Computed values

DFT (PBEsol) predicts that SrPbIn$_2$Al$_2$Te$_8$ (space group P422, #89) has a hole mass (harmonic mean over directions) of 0.533 m_e, a shear modulus (Hill average) of 15.59 GPa, a Young's modulus (Hill average) of 39.33 GPa, an elastic constant C11 of 42.36 GPa and an elastic constant C12 of 19.92 GPa.

PBEsol+D3 predicts that Mg2Sn2P3As (space group C2) has a hole mass (harmonic mean over directions) of 0.226 m_e.

r2SCAN+D3(BJ) gives Ag$_2$CdSiS$_2$Se$_2$ (space group C2, #5) (+0.8% strain applied along the [010] axis) a hole mass (harmonic mean over directions) of 1.056 m_e.

mTASK gives orthorhombic-II HfO$_2$ ((001) plane strained biaxially by -1.5%) a hole mass (harmonic mean over directions) of 0.979 m_e.

rVV10 predicts that C$_9$H$_9$NO$_2$ (space group P-1, #2) (+2.4% (001) biaxial strain, out-of-plane dimension fixed) (remark: doubtful) has a hole mass (harmonic mean over directions) of 8.381 m_e.

mBEEF gives elpasolite Cs$_2$NaScCl$_6$ ((001) plane strained biaxially by -1%) (remark: doubtful) a hole mass (harmonic mean over directions) of 1.938 m_e.

r2SCAN meta-GGA predicts that ZnGa$_2$O$_4$ spinel (+1.5% (001) biaxial strain, out-of-plane dimension fixed) (remark: doubtful) has a hole mass (harmonic mean over directions) of 1.619 m_e.

MS0 gives Cs$_2$NiBrCl$_5$ (space group I4mm, #107) (remark: doubtful: the cell may not be fully relaxed) a hole mass (harmonic mean over directions) of 2.071 m_e.